Calculated properties

1. Ir(111) (clean surface), Si atom (in a molecule with no bond to the surface; bonded to 3 H and N) of intact adsorbed SiH3(NiPr2), adsorbate coverage of 0.98 per nm²: r2SCAN ΔSCF on r2SCAN+rVV10 geometries (remark: its lab check passed, but had no case like this; at best metastable, as a reacted form is lower; the hole is probably overscreened in this small cell) Si 2p3/2 binding energy (referenced to the Fermi level, calibrated to one measured line) 100.54 eV
2. 4H-silicon carbide, defect pair of antisite carbon on the silicon sublattice and magnesium substituting for silicon, 4H polytype, charge 0, spin 1, on the hexagonal site of Si and the quasi-cubic site of Si, about C1 symmetry, nucleus: Mg with 4 C at 2.09 to 2.21 Å, part of the defect, 3.12 Å from the atom with the most spin: HSE06 (remark: the ground state is unsure; the isotropic part lacks core polarization) smallest-magnitude principal value of the ²⁵Mg hyperfine tensor 1.81 MHz, magnesium-25 hyperfine interaction along the principal axis of second-strongest coupling 6.13 MHz, largest-magnitude principal value of the ²⁵Mg hyperfine tensor 6.49 MHz
3. (0001)-oriented wurtzite Al0.86B0.14N between shorted (111)-oriented platinum electrodes, 8 cation layers thick, ordered alloy with minority cations in zigzag chains, fcc Pt strained to match the film, abrupt interfaces, single domain: RPBE on r2SCAN+rVV10 geometries (remark: not checked against measurements; an electrode reconstructed) internal electric field along the film normal (positive along the polarization) -0.2 MV/cm
4. gaseous P(NH2)(OtBu)2, name: aminobis(tert-butoxy)phosphine: binary-encounter-Bethe (BEB) theory on G0W0 levels//ωB97X-D3(BJ) (remark: not checked against measurements) peak position of the electron-impact ionization cross section 76 eV
5. Nb4N3 (space group I4/mmm), F trapped at a vacancy of Nb, the lowest of the inequivalent Nb sites, F next to 5 Nb and 12 N: r²SCAN shortest F-Nb interatomic distance 2.40 Å, shortest F-N interatomic distance 3.02 Å, off-centre distance of fluorine from the closest ideal niobium site (vacated) 2.06 Å
6. amorphous InGaZnO_x (In/Ga/Zn molar ratio 1/3/2), O atom (neighbours Zn at 1.83 Å (which has 4 O), Ga at 1.83 Å (4 O), Zn at 1.92 Å (4 O); 2.37 Å from the defect) at an O vacancy with one H 2.6 Å away (charge -1; as H on metal; the missing O was bonded to 1 Ga and 3 Zn; the metals nearest to the vacant site are Ga at 1.5 Å, Zn at 1.7 Å, Zn at 1.8 Å, Zn at 3.0 Å and Ga at 3.3 Å): LAK ΔSCF on r2SCAN geometries (remark: not checked against measurements; a learned potential made the glass; metals trap two of the electrons, and in HSE06 such forms are almost never as stable as charge +1; without the cell's charged background, about 0.2 eV higher per unit of positive charge) O 1s BE shift vs. mean O BE of the defect-free film -0.80 eV
7. monoclinic hafnia (space group P2_1/c, no. 14), defect pair of indium substituting for hafnium and zirconium substituting for hafnium, charge -1, atom: O with 1 Zr at 2.01 Å, 1 Hf at 2.09 Å and 1 In at 2.12 Å, 2.0 Å from the defect: HSE06 ΔSCF on r2SCAN geometries (remark: such values missed their lab check) ΔEB(O 1s) relative to the same site in the perfect lattice -0.51 eV, O 1s core-level shift with respect to the site-averaged pristine bulk value -0.77 eV
8. interstitial In near the a-HfO2/a-InGaZn4O7 interface, z = 0.4 Å into a-HfO2 (z = 0 at interface 1), nearest bonded atoms 4 O at q = +3 and 3 O at q = +1: HSE06 (remark: one site in one model; the defect moves or rebonds away from this site) net spin moment, q = +1 0.00 Bohr magnetons, closest-neighbor bond length of the In atom, to O, charge state +1 2.136 Å, intrinsic atomic orbital (IAO) partial charge of In in charge state +1 0.33 e
9. C (space group Fd-3m), Mg on C's site next to S on C's site, charge +1, spin 1/2, about C3v symmetry, nucleus: Mg with 9 C at 1.82 to 2.24 Å and 1 S at 2.16 Å, part of the defect, 1.82 Å from the atom with the most spin: r2SCAN on HSE06 geometries (remark: the isotropic part lacks core polarization) ²⁵Mg isotropic hyperfine coupling constant -69.1 MHz, axial component b of the ²⁵Mg hyperfine tensor (A∥ = A_iso + 2b) -0.03 MHz
10. the aqueous reaction HF + Zn(OH)(SH)(H2O)2 → H2S + ZnF(OH)(H2O)2, undissociated molecules at 1 mol/L in pure water, no explicit solvent: PBE0-D3(BJ)/SMD//B3LYP-D4 (remark: checked against only a few measurements; the continuum hydrates HF too weakly) change in Gibbs energy on reaction at 25 °C 2.8 kJ mol⁻¹
11. Si vacancy with added 3 H near the interface of pseudomorphic Si0.75Ge0.25 on Si(001), Si0.75Ge0.25 side of interface 1, d = 3.4 Å: HSE06 (remark: one site in one model) net spin moment, q = +1 0.00 Bohr magnetons
12. t-zirconium dioxide, calcium substituting for zirconium: r²SCAN r_min(Ca–O), charge state q = 0 2.25 Å, Ca displacement from the ideal lattice site, charge state 0 0.09 Å
13. amorphous InGaZnO_x (In/Ga/Zn molar ratio 3/1/1), In atom (bonded to 5 O at 2.08 to 2.28 Å), pristine, quenched model 8: LAK on r2SCAN geometries (remark: such values missed their lab check, which had only other elements; a learned potential made the glass) quadrupole coupling constant C_Q of ¹¹⁵In 192 MHz
14. amorphous InGaZnO_x (In/Ga/Zn molar ratio 2/3/1), O atom (bonded to 2 In, 1 Ga and 1 Zn; to 2 In and 1 Ga without the defect; 1.69 Å from the defect) at an O vacancy holding one H (charge -1; as H on metal; the missing O was bonded to 2 In, 1 Ga and 1 Zn; nearest metals In at 2.1 Å, Zn at 2.1 Å, Ga at 2.3 Å, In at 2.9 Å and Ga at 3.4 Å): r²SCAN (remark: not checked against measurements; a learned potential made the glass; it may ionize in a larger cell; metals trap two of the electrons, and in HSE06 such forms are almost never as stable as charge +1; without the cell's charged background, about 0.2 eV higher per unit of positive charge; with the core hole its sign may differ) initial-state O 1s binding energy relative to the average for oxygen in the defect-free film -0.32 eV, initial-state oxygen 1s core-electron binding energy minus that of the same atom without the defect -0.21 eV
15. wurtzite zinc(II) oxide, chromium substituting for zinc, charge +1, spin 3/2, about Cs symmetry, nucleus: Zn with 4 O at 1.95 to 2.03 Å, 3.29 Å from the atom with the most spin, mean of 2 alike: HSE06 ⁶⁷Zn quadrupolar coupling constant CQ 10.8 MHz, quadrupolar asymmetry parameter ηQ 0.21, Voronoi atomic spin population ρ 0.004 electrons, integrated s spin density inside the atomic PAW sphere 0.002 electrons, integrated p spin density inside the atomic PAW sphere 0.002 electrons, d-orbital spin population in the atom's PAW sphere 0.001 electrons
16. Ge(111), with one H on each top Ge atom, etch step (*Ge)SiH(OH)2 + HCl(g) → *GeH + SiHCl(OH)2(g) (HCl breaking the last Si-Ge back bond), 1.25 nm² cell: r2SCAN+rVV10 (remark: not checked against measurements) pre-reaction adsorption energy (negative = favorable) -0.34 eV, ΔE (separated reactants → separated products) -0.72 eV, energy change on forming the adsorbed products from the separated reactants -0.95 eV, energy required to desorb the volatile reaction product 0.23 eV
17. Si0.5Ge0.5(100)-(2×1), with one H on each dimer atom, etch step (*Si)2(*SiH)GeF + HF(g) → (*Si)2GeF2 + *SiH2 (HF breaking the Ge-Si dimer bond), at a site where one Ge atom starts bonded to F at 1.76, Si at 2.40, Si at 2.41, Si at 2.45 Å, 1.22 nm² cell: ωB97M-V//r2SCAN+rVV10 (remark: r2SCAN+rVV10 missed its lab check on barriers; one random arrangement of the alloy) activation barrier relative to the adsorbed state 1.83 eV
18. a-SiO2, 1.4 free OH per square nanometre, reaction Si(CF3COO)3* + CF3COOH(g) → Si(CF3COO)4* + H* (on O) at a top Si atom (originally bonded to 4 O), in-plane supercell area: 1.45 nm2: rev-vdW-DF2//r2SCAN+rVV10 (remark: not checked against measurements; a state is an ion pair, not a neutral adsorbed molecule; a state may be metastable; another Si also takes a fifth neighbour, which the equation doesn't show; crowded by its periodic images; one patch of a glass that a learned potential made; the site is in a strained three-membered ring; the surface is metastable, as it has a lower form) reaction energy of the ligand's uptake -0.67 eV
19. polar orthorhombic ZrO2 (space group Pca2_1) with 6.25% of the cations replaced by Sr and 12.5% by Nb, fully relaxed, one Zr26Nb4Sr2O64 SQS, uniform switching through the tetragonal P4_2/nmc structure: HSE06 on r2SCAN+rVV10 geometries (remark: the tetragonal structure is distorted) computed bandgap (at the transition state) 4.50 eV
20. C substituting for O, with H added, near the a-SiO2/a-InGaZnO4 interface, 2.2 Å into the a-InGaZnO4 from interface 2: HSE06 (remark: one site in one model) net spin moment, q = +2 1 Bohr magnetons, maximum Hirshfeld spin moment on a single atom (In), charge state +2 0.38 Bohr magnetons
21. an extra Ar atom in amorphous TiSi, mean over cells, without zero-point energy: PBEsol on rescaled r2SCAN geometries (remark: not checked against measurements; a site's energy may be too low, if the glass itself settled; a most stable site has a host atom moved to another place, and a lower one may have been missed; a learned potential made the glass) solution energy at the most stable site per atom, relative to Ar gas 4.37 eV
22. Al(N(CH3)2)Br* -> AlBr* + N(CH3)2* on D023-ZrAl3(110), Al terminated: r2SCAN+rVV10//rev-vdW-DF2 (remark: the same calculation in rev-vdW-DF2 missed its lab check) activation energy from the adsorbed reactant 0.99 eV
23. Ta (tantalum metal) (space group Im-3m, no. 229), randomly located fluorine interstitial defects (F_i), c = 12.0/100 per lattice site: PBEsol (remark: not fully relaxed) smallest nearest-neighbour separation between fluorine atoms 2.17 Å, smallest separation between any fluorine atom and its nearest tantalum neighbour 2.04 Å, smallest nearest-neighbour separation between tantalum atoms 2.50 Å
24. CuAl2 (copper dialuminide) (space group I4/mcm, no. 140), freestanding 1.1 nm (100) film, ordered chlorine adsorption at 3.5 atoms/nm² on the upper face of a slab of 11 atomic planes, each side ending in Al initially 1.09 Å from the Al plane beneath: r²SCAN (remark: not checked against measurements; partly reconstructed from the ideal cut) E_ads per Cl atom (vs. ½ Cl2, negative = exothermic, ZPE excluded) -2.69 eV
25. bixbyite indium(III) oxide (space group Ia-3, no. 206), arsenic substituting for oxygen, overall spin moment 1 μB when the defect charge is +4, 0 μB when it is +3: HSE06 (remark: it has rearranged away from the named sites; one charge is never the lowest (negative U); such barriers missed their lab check, and real ones can be far lower) Marcus electron-capture barrier, q = +4 0.01 eV
26. amorphous InGaZnO_x (In/Ga/Zn molar ratio 3/1/2), O atom (of a hydroxyl; neighbours Ga at 1.92 Å (which has 4 O), In at 2.24 Å (5 O), In at 2.27 Å (6 O); H at 1.041 Å; 1.04 Å from the defect) at interstitial H (charge -1; as a hydroxyl; nearest metals Ga at 2.3 Å, Zn at 2.5 Å, In at 2.6 Å, In at 2.8 Å and Zn at 2.8 Å): r²SCAN (remark: not checked against measurements; a learned potential made the glass; it may ionize in a larger cell; metals trap two of the electrons, and in HSE06 such forms are almost never as stable as charge +1; without the cell's charged background, about 0.2 eV higher per unit of positive charge; with the core hole its sign may differ) initial-state O 1s binding energy relative to the average for oxygen in the defect-free film 0.63 eV, initial-state oxygen 1s core-electron binding energy minus that of the same atom without the defect -0.07 eV
27. a-GaZnO (Ga:Zn = 1:2), Zn atom (bonded to 4 O; 3.70 Å from the defect) at an O vacancy with one H 2.8 Å away (charge -1; as H on metal; the missing O was bonded to 3 Ga; the metals nearest to the vacant site are Ga at 1.5 Å, Ga at 1.6 Å, Ga at 2.5 Å, Zn at 3.3 Å and Zn at 3.7 Å): LAK on r2SCAN geometries (remark: such values missed their lab check; a learned potential made the glass; metals trap two of the electrons, and in HSE06 such forms are almost never as stable as charge +1) nuclear quadrupole coupling constant C_Q of ⁶⁷Zn 12.4 MHz
28. amorphous In-Ga-Zn oxide (In:Ga:Zn = 4:1:1), O atom (bonded to 1 In, 1 Ga and 2 Zn; 2.86 Å from the defect) at an O vacancy holding two H (charge +2; as one H on metal and a hydroxyl; the missing O was bonded to 3 In and 1 Zn; nearest metals In at 2.1 Å, In at 2.3 Å, Zn at 2.3 Å, In at 2.6 Å and Ga at 3.3 Å): HSE06 on r2SCAN geometries (remark: such values missed their lab check; a learned potential made the glass) C_Q (e²qQ/h) of ¹⁷O 4.07 MHz
29. V2N (divanadium nitride) (space group P-31m, no. 162), silver substituting for vanadium, element-rich limits at μi = μi(pure element) or where a vacancy formation energy reaches zero, other compounds neglected: PBEsol on r2SCAN geometries (remark: not checked against measurements) dissolution energy of Ag from bulk Ag (V-rich) 4.31 eV, dissolution energy of Ag from bulk Ag (N-rich) 2.62 eV
30. hydroxylated α-Al2O3(0001) surface with 15.3 bridging OH groups per nm², N atom (in a molecule with no bond to the surface; bonded to 2 C and W; one of 2 alike) of intact adsorbed W(NtBu)2(NMe2)2, adsorbate coverage of 0.73 per nm²: r2SCAN on r2SCAN+rVV10 geometries ground-state QTAIM charge of N -1.25 e, Bader charge of N with the core hole (hole charge included) -1.18 e, screening electrons gained by the adsorbate with the core hole (Bader count, which overstates charge transfer) 0.06, range of initial-state N 1s core-level shifts among like atoms (max − min) 0.13 eV
31. α-Ga2O3 (R-3c) with Cl at 2.08% of the O positions and a dopant density of 1.3 × 10²¹ /cm³, periodically doped with neutral impurities, r2SCAN cell parameters from before doping, excluding SOC: r²SCAN (remark: not checked against measurements) energy shift of the top of the valence band on doping, with the cores of the host atoms lined up -0.020 eV, spectral weight retained by the valence band edge 96 %, chlorine character of the valence band edge 1.9 %, ΔE_CBM (doped minus undoped, host cores aligned) 0.008 eV, retained spectral weight at the conduction band minimum (CBM) 98 %, Cl share of the CB edge 0.9 %
32. Mo(CO)6 adsorbed on Si-terminated tetragonal MoSi2(112) precovered with 6.1 Cl per nm², 1.65 nm² cell: r2SCAN+rVV10//rev-vdW-DF2 (remark: the same calculation in rev-vdW-DF2 missed its lab check on clean surfaces; the surface itself rearranges; the search may have missed a lower arrangement of the layer; may include a further rebuilding of the surface) adsorption energy, with more negative values meaning stronger binding -0.59 eV